Simulation summary

DFT-PBEsol run on GeSi₂ in Imma, orthorhombic, at a pressure of 1.5 GPa finished: longest distance from Si to its first shell of neighbours = 2.393 Å, change in volume = -1.668 %
PET-OMat-S (machine-learned potential) run on NaPd3 in I4/mmm finished: volume = 16.2 Å³/atom
DFT-PBEsol run on CuAg in P4/mmm, tetragonal, +1.5% axial strain in the [001] direction (remark: doubtful: the k-mesh, or the interpolation on it, may be too coarse) finished: energy relative to the unstrained cell = 0.339 meV/atom, uniaxial stress, positive in tension = 0.940 GPa
DFT (r2SCAN) run on Al₄Ga₃InN₈ in Cm, monoclinic finished: energy of formation = -1.07 eV/atom
DFT-PBE run on Ga₄SbAs₃ in P3m1, trigonal finished: volume = 25.4 Å³/atom
DFT-PBE run on GaSr₂SbO₆ in P4/mmm, tetragonal (remark: doubtful) finished: hole mass (harmonic mean over directions) = 1.398 m_e
revTPSS run on hafnium silicate in I4₁md, tetragonal finished: theoretical smallest direct gap = 3.444 eV
GLLB-SC run on SrBa₃O₄ in Pm3̄m, cubic finished: theoretical smallest direct gap = 4.888 eV
AM05 run on Pb3SnTe4 in P4/mmm, -2.4% biaxial strain in the (001) plane finished: energy relative to the unstrained cell = 17.06 meV/atom, mean in-plane stress, positive in tension = -3.684 GPa
DFT (r2SCAN) run on In₂Ca₂O₅ in Ima2, orthorhombic, biaxially strained by +1% in the (001) plane, cell otherwise fixed finished: mean electron mass = 0.34 m_e
SevenNet-l3i5 (machine-learned potential) run on LiOsO3 in R-3c finished: bulk modulus = 163 GPa
DFT-PBE run on GeSc₂Se₂Te₂, sheet (remark: doubtful) finished: ionization energy = 5.75 eV